Calculated properties

Task: estimate the DFT-r2SCAN result for MoIrO5 in Amm2 (at 2 GPa).
Answer: lattice parameter along the a axis 3.753 Å, b lattice parameter 3.909 Å, lattice constant c 12.35 Å, crystallographic density Dx 6.752 g cm⁻³ and average distance from each atom to its closest neighbor 1.880 Å

Task: estimate the DFT-HSE06 result for ordered PbMg0.5Cd0.5SnSe3 in C2 (-1.5% biaxial strain in the (010) plane).
Answer: lattice parameter along the a axis 7.205 Å, b lattice parameter 12.77 Å, lattice constant c 7.208 Å, crystallographic density Dx 6.763 g cm⁻³, average distance from each atom to its closest neighbor 2.830 Å and shortest Se–X distance (X in the first shell) 2.738 Å